Computed values

Zr3Cu4Al2 (space group C2/m) was studied in DFT (r2SCAN), where its reflectance (450 nm) equals 45 %, its reflectance (550 nm) equals 47 %, its reflectance (633 nm) equals 53 % and its reflectance (650 nm) equals 53 %.

VW2Mo3 (space group #65) was studied in DFT (r2SCAN), where its formation energy equals -0.1 eV per atom.

K3RaCu7S6 (space group C2/m) was studied in DFT (r2SCAN), where its volume equals 22 Å³ per atom.

Within DFT (r2SCAN), La2AuO2 (space group #139) is found to have a nearest neighbours (La–O) of 2.38 Å and a nearest neighbours (La–Au) of 3.49 Å.

Within DFT (r2SCAN), Y2MnB10 (space group #55) is found to have a volume of 10 Å³ per atom.

FeAuBr4 (space group P-42c) was studied in hybrid DFT (HSE06), where its calculated band gap equals 1.9 eV.

CsNaMg2As2 (space group #99) was studied in r2SCAN+rVV10, where its electrons per atom (filled shells, Cs 5p) equals 6.0, its band centre from the valence band top (filled shells, Cs 5p) equals -8.99 eV, its electrons per atom (filled shells, As 4s) equals 1.8, its band centre from the valence band top (filled shells, As 4s) equals -9.61 eV, its electrons per atom (filled shells, As 4p) equals 4.9 and its band centre from the valence band top (filled shells, As 4p) equals -1.41 eV.

Within DFT (r2SCAN), Ni15CuAl4 (space group #123) is found to have a formation energy of -0.3 eV per atom.